rhombohedral Fe$_4$MnNi$_2$ (R$\bar{3}$m) by WC (remark: doubtful: it includes the strain energy of another functional's geometry) -> heat of formation 0.12 eV atom⁻¹